4H-SiC, vacancy-silicon pair (VC–SiC), 4H polytype, charge -1, spin 1/2, on the quasi-cubic site of C and the quasi-cubic site of C, about C1 symmetry, nucleus: Si with 4 C at 1.87 to 1.89 Å, 3.17 Å from the atom with the most spin; r²SCAN on HSE06 geometries; atomic spin population (Voronoi partitioning): 0.004 electrons
anatase (TiO<sub>2</sub>), potassium interstitial (K<sub>i</sub>), with the pure elements as reservoirs; rev-vdW-DF2 with HSE06 band edges (remark: a lower state may be missing; not checked against measurements); formation energy (E<sub>F</sub> = E<sub>g</sub>/2): 1.12 eV; defect charge state q (E<sub>F</sub> at midgap): 1 e